HgMgTe2 in No. 115, +0.5% equibiaxial strain in (001) / PET-OMat-S+D3(BJ) (machine-learned potential) / lowest zone-centre optic mode frequency (negative when imaginary) 25.12 1/cm
GaHf2Mn3 in No. 166, -0.5% equibiaxial strain in (0001) / PBEsol / lowest zone-centre optic mode frequency (negative when imaginary) 112.7 1/cm
BiF6KNaRb in No. 216 / PBEsol+D3(BJ)-ATM / lowest zone-centre optic mode frequency (negative when imaginary) -95.10 1/cm / direction-averaged optical dielectric constant 2.318 / polarization-averaged long-wavelength refractive index 1.522 / Δn (ne − no) 0.000
1T-PdSe2 in No. 164, under an applied pressure of 4 GPa / LDA (remark: doubtful: the k-mesh, or the interpolation on it, may be too coarse) / lowest zone-centre optic mode frequency (negative when imaginary) 120.0 1/cm
Ba3Lu2O7 in I4/mmm / r2SCAN / lowest zone-centre optic mode frequency (negative when imaginary) 59.47 1/cm
F6K2NaZn in No. 225 / PBEsol (remark: doubtful: two programs disagree under PBEsol) / lowest zone-centre optic mode frequency (negative when imaginary) -37.87 1/cm
Cd5STe4 in No. 160, +1.6% [1-100] uniaxial strain / HSE06 / lowest zone-centre optic mode frequency (negative when imaginary) 22.39 1/cm
GeInSSb in No. 156 / rev-vdW-DF2 / lowest zone-centre optic mode frequency (negative when imaginary) 41.61 1/cm
Ag2BeGeS4 in No. 82, [110]–[001] shear strain: +1.12% / PBEsol / lowest zone-centre optic mode frequency (negative when imaginary) 35.73 1/cm / direction-averaged optical dielectric constant 7.849 / polarization-averaged long-wavelength refractive index 2.801
Ni2Si2Ti in No. 139 / MACE-MPA-0 (machine-learned potential) / lowest zone-centre optic mode frequency (negative when imaginary) 166.2 1/cm
BaSrTe2 in R-3m, +3% uniaxial strain along [11-20] / PBEsol / lowest zone-centre optic mode frequency (negative when imaginary) 77.75 1/cm / direction-averaged optical dielectric constant 6.236 / polarization-averaged long-wavelength refractive index 2.497
InBi in P4/nmm, +0.75% shear strain between [100] and [001] / PBEsol / lowest zone-centre optic mode frequency (negative when imaginary) 40.11 1/cm
Cl4K2O2Ru in No. 139 / PBEsol (remark: doubtful: two programs disagree under PBEsol) / lowest zone-centre optic mode frequency (negative when imaginary) -117.6 1/cm
AuCuSe4SiZn in No. 82 / PBEsol / lowest zone-centre optic mode frequency (negative when imaginary) 22.31 1/cm
KLi2S4Sb in No. 121, [110]–[001] shear strain: +3% / r2SCAN / lowest zone-centre optic mode frequency (negative when imaginary) 89.30 1/cm / direction-averaged optical dielectric constant 4.121 / polarization-averaged long-wavelength refractive index 2.030
La6As3P in Cm / SevenNet-0 (machine-learned potential) / lowest zone-centre optic mode frequency (negative when imaginary) 51.43 1/cm